DFT results

the reactant complex of the gas-phase ligand exchange Si(OCH3)4 + Al(CH3)3 → Si(CH3)(OCH3)3 + Al(CH3O)(CH3)2 (singlet) was studied in PBE0-D3(BJ)//ωB97X-D3(BJ) (remark: not checked against measurements), where its enthalpy at 298 K relative to the separated reactants equals -73.7 kJ/mol.
A Ga atom (bonded to 4 O at 1.82 to 1.87 Å) in amorphous In-Ga oxide (In:Ga = 1:2) (defect-free, quenched sample 1) was studied in r²SCAN (remark: such values missed their lab check; a learned potential made the glass), where its quadrupole coupling C_Q of ⁷¹Ga equals 17.5 MHz and its field-gradient asymmetry η equals 0.50.
The model's 28 O atoms bonded to four Hf in the amorphous HfO2 in a stack of amorphous HfO₂ film with TiN(001) top and bottom electrodes was studied in PBEsol on r2SCAN geometries (remark: atoms' shifts narrowly missed their lab check; one small model of the interface; the stack has a lower, rebuilt form; the shift's zero is unsure by a few tenths of an eV), where its mean initial-state O 1s binding-energy shift (relative to the mean line 3 to 5.5 Å from the metal in the amorphous HfO2) equals 0.17 eV, its lowest initial-state O 1s binding-energy shift (relative to the mean line 3 to 5.5 Å from the metal in the amorphous HfO2) equals -0.22 eV and its highest initial-state O 1s binding-energy shift (relative to the mean line 3 to 5.5 Å from the metal in the amorphous HfO2) equals 0.70 eV.
SiHN(CH₃)₂(ads) → N(CH₃)₂(ads) + SiH(ads) on Mo(111) was studied in optB88-vdW//rev-vdW-DF2 (remark: not checked against measurements), where its reaction energy (each species adsorbed separately) equals -0.20 eV.
W diffusion via vacancies in Mo₂C (dimolybdenum carbide) (space group Pbcn) (on the Mo site, paired with a V_Mo, axes a < c < b) was studied in r²SCAN, where its Bader charge of W (in the lowest state) equals 0.89 e, its magnetic moment of W (in the lowest state) equals 0.0 μB, its relaxation volume (in the lowest state) equals -4.2 Å³ and its shortest W-C distance (in the lowest state) equals 2.07 Å.
Within harmonic transition-state theory on rev-vdW-DF2, the reaction CH₃C(C)C(CH)CH₃* + O* → CH₃C(C)C(C)CH₃* + OH* on the Ru(101̄1) surface (remark: this method missed its lab check on barriers) is found to have a log10 of the forward rate constant in s⁻¹ (200 °C, per site at unit coverages) of -0.2, a log10 of the forward rate constant in s⁻¹ (300 °C, per site at unit coverages) of 2.1, a log10 of the forward rate constant in s⁻¹ (400 °C, per site at unit coverages) of 3.8 and a log10 of the backward rate constant in s⁻¹ (300 °C, per site at unit coverages) of 2.4.
Within transition-state theory on rev-vdW-DF2//r2SCAN+rVV10, the reaction O-[C4H12NSi]* + Ru(EtCp)(dmpd) → O-Ru(EtCp)* + [C4H12NSi]dmpd (Ru(EtCp)(dmpd) = (2,4-dimethylpentadienyl)(ethylcyclopentadienyl)ruthenium) at a full inhibitor layer of bis(dimethylamino)dimethylsilane (bound by SiMe2(NMe2)2 + H* → SiC4H12N* + C2H7N; 2.1 per nm²), less one molecule per cell, on a-SiO₂ with a surface OH coverage of 4.1 per nm² (in-plane cell area 1.45 nm², pressure of the gas 10 Pa) (remark: not checked against measurements; from a constrained structure, not a true saddle; one patch of a glass that a learned potential made; the reference layer relaxed to a lower form; the slab has a lower form; with estimated vibrations) is found to have a log10 of the rate constant of the reaction from the adsorbed state in s⁻¹ (250 °C) of -21.6.
Within r2SCAN-D4//ωB97X-D3(BJ), the gas-phase dissociative ionization e⁻ + SF3Cl → SF2Cl + F⁺ + 2 e⁻ (remark: not checked against measurements) is found to have a thermochemical threshold energy at 0 K of 21.18 eV.